Simulation summary

LAK gives Fe7Si2O12 in #15 (remark: doubtful: it includes the strain energy of another functional's geometry) an E_f of -2.02 eV per atom. GGA-PBEsol predicts that BaMn2NP in Cmcm (remark: not the ground state) has a unit-cell parameter a of 4.065 Å, a cell length b of 10.63 Å, a c of 6.722 Å, a mass density of 6.679 g/cm^3, a mean nearest-neighbour (NN) spacing of 2.097 Å and a shortest N–neighbor distance in the first coordination shell of 1.803 Å.